Compound; Symmetry; Method; Result
Ag2ZnSiS4; #31; DFT (r2SCAN); "average Bader charge of Ag 0.45 e; average Bader charge of Zn 0.99 e; average Bader charge of Si 2.68 e; average Bader charge of S -1.14 e"
Sc5Ga2Ge2; #64; DFT (r2SCAN); "average Bader charge of Sc 1.50 e; average Bader charge of Ga -1.79 e; average Bader charge of Ge -1.97 e"
C14H5AsO5S2W; #2; r2SCAN+rVV10; "average Bader charge of W 1.53 e; average Bader charge of H 0.10 e; average Bader charge of C 0.19 e; average Bader charge of As 0.69 e; average Bader charge of O -1.19 e; average Bader charge of S 0.28 e"
MnTeSe4; #10; r2SCAN+rVV10; "average Bader charge of Mn 1.15 e; average Bader charge of Te 0.89 e; average Bader charge of Se -0.51 e"
RhPdZn2; P4/mmm; DFT (r2SCAN); "average Bader charge of Rh -0.52 e; average Bader charge of Pd -0.43 e; average Bader charge of Zn 0.47 e"
LiCr2AsO6; #146; r2SCAN+U; "average Bader charge of Li 0.90 e; average Bader charge of Cr 1.89 e; average Bader charge of As 2.82 e; average Bader charge of O -1.25 e"
Ac2CuAlO6; #123; DFT (r2SCAN); "average Bader charge of Cu 1.42 e; average Bader charge of Al 2.59 e; average Bader charge of Ac 2.28 e; average Bader charge of O -1.43 e"
PaHIBr; R3m; r2SCAN+rVV10; "average Bader charge of Pa 1.87 e; average Bader charge of H -0.62 e; average Bader charge of I -0.57 e; average Bader charge of Br -0.67 e"
CaOs2P2; #139; DFT (r2SCAN); "average Bader charge of Ca 1.41 e; average Bader charge of Os -0.37 e; average Bader charge of P -0.34 e"
BaZnCl4; #60; r2SCAN+rVV10; "average Bader charge of Ba 1.64 e; average Bader charge of Zn 1.19 e; average Bader charge of Cl -0.71 e"
LaPdIn4; #63; DFT (r2SCAN); "average Bader charge of La 1.40 e; average Bader charge of Pd -1.02 e; average Bader charge of In -0.10 e"
La2MgFe2; #65; DFT (r2SCAN); "average Bader charge of La 1.01 e; average Bader charge of Mg 0.18 e; average Bader charge of Fe -1.10 e"
CaAgAl; #74; DFT (r2SCAN); "average Bader charge of Ca 1.32 e; average Bader charge of Ag -1.21 e; average Bader charge of Al -0.11 e"
Pd6AgAl; #123; DFT (r2SCAN); "average Bader charge of Pd -0.33 e; average Bader charge of Ag 0.15 e; average Bader charge of Al 1.84 e"
LiCaMnF6; #15; r2SCAN+U; "average Bader charge of Li 0.92 e; average Bader charge of Ca 1.72 e; average Bader charge of Mn 2.06 e; average Bader charge of F -0.78 e"
chromium vanadate; #13; r2SCAN+U; "average Bader charge of Cr 1.94 e; average Bader charge of V 2.40 e; average Bader charge of O -1.08 e"